Q: What does r2SCAN+rVV10 give for the etch step (*Si)SiH3 → *SiH + SiH2(g) (SiH2 leaving; once the site has reacted with 2 H2) on H-covered Si0.5Ge0.5(100) surface (2×1, 1 H on each dimer atom) (at the Si initially bonded to H at 1.48, 1.49 and 1.49 Å and to Si at 2.35 Å, breaking its 1.48 Å and 2.35 Å bonds, 1.22 nm² cell) (remark: its k-points omit Γ, so the gap may be too wide; may include the relief of strain in an etched pit; one random arrangement of the alloy)?
A: The vacuum-aligned highest occupied level of the product slab, free of gaseous products is -5.07 eV and the lowest unoccupied eigenvalue of the reacted slab, referenced to the vacuum level, with no gas-phase products present is -3.25 eV.